Calculated properties

| crystal | space group | system | method | remark | E_f [eV] |
|---|---|---|---|---|---|
| Nb2WAlC2 | P6_3mc | neutral W on the Al site (W_Al), 48-site supercell, all Δμ = 0 relative to the elemental phases | OFR2 | doubtful: it includes the strain energy of another functional's geometry | 1.8 |